Nb4N2PAs (P-6m2)
functional: MACE-MPA-0 (machine-learned potential)
isotropic shear modulus μ (Hill approximation): 101.2 GPa
Hill-averaged Young's modulus: 270.2 GPa
elastic stiffness coefficient c11: 345.8 GPa
elastic stiffness coefficient c12: 185.4 GPa
elastic stiffness coefficient c13: 250.1 GPa
elastic stiffness coefficient c33: 462.3 GPa

GaBaH5 (F-43m, cubic)
functional: PET-OMAD-S+D3(BJ) (machine-learned potential)
atomic volume: 10.9 Å^3/atom